DFT results

Fe1 Mn2 Si1 in I4/mmm by WC (remark: doubtful) → net magnetization 0.51 μB per atom
C1 Fe1 Ga1 Zr2 in P4/mmm by r²SCAN+rVV10 (remark: not the ground state) → net magnetization 0.48 μB per atom
Co2 Fe1 Ni2 Pt5 in P2/m by optB86b-vdW → net magnetization 0.97 μB per atom
Ir1 Mo2 O6 in P-3m1, at 5 GPa by OFR2 (remark: not the ground state) → net magnetization 0.43 μB per atom
Co2 Ni1 Pt1 in Pmmm by PBEsol+SOC → net magnetization 1.12 μB per atom
CdV2O4 in Cmcm by optPBE-vdW (remark: not the ground state) → net magnetization 0.15 μB per atom
O6 Os1 Pb2 Zn1 in I4/m by OFR2 → net magnetization 0.19 μB per atom
AlB2-type CrB2 in P6/mmm by r2SCAN → net magnetization 0.69 μB per atom
Mg1 Ni2 O3 in C2/c by PBEsol (remark: not the ground state) → net magnetization 0.56 μB per atom
Ba2 Cr2 Cu2 S5 Te1 in Pm by WC → net magnetization 0.50 μB per atom
Nb1 S6 Sn1 V1 in Cm by rev-vdW-DF2 → net magnetization 0.08 μB per atom
Ni4 O8 Si1 Sn1 in F-43m, spins parallel by r²SCANh → net magnetization 0.57 μB per atom
Cl8 Mn3 Na2 in R-3m, spins parallel by optPBE-vdW → net magnetization 1.15 μB per atom
Al1 La1 Mn1 in Imma by r2SCAN → net magnetization 0.00 μB per atom
Cu1 Ni1 Rh4 in P3m1 by LDA → net magnetization 0.19 μB per atom
Mn1 Pb4 in Fmmm by WC (remark: not the ground state) → net magnetization 0.00 μB per atom
Gd1 Ge1 Pt3 in P4mm, on the lattice of ScPt3Ge by PBEsol+SOC → net magnetization 1.39 μB per atom
Mn12Sn5 in R32, on the lattice of Mn12Ge5 by BEEF-vdW → net magnetization 0.93 μB per atom
Hf2 Mn1 Pt9 in P4/mmm, spins alternating (110) planes by mBEEF → net magnetization 0.00 μB per atom
Fe2 Si1 in P-3m1, +1% biaxial strain in the (0001) plane by HSE06 → net magnetization 1.47 μB per atom
Co5Pd4Ni in P3m1 by PBEsol (remark: doubtful) → net magnetization 1.09 μB per atom
I3 V1, freestanding sheet by r2SCAN → net magnetization 0.50 μB per atom
Au5 Cr3 in Cmmm by HISS (remark: not the ground state) → net magnetization 1.72 μB per atom
C4H12Br2CuN20 in P4nc, on the lattice of C4H12Cl2CuN20 by rVV10 → net magnetization 0.03 μB per atom